Calculated properties

MACE-MPA-0 (machine-learned potential) gives Fe3Co2Cu7 (P-4m2) (at 4 GPa) a cell volume per atom of 11.6 Å^3/atom.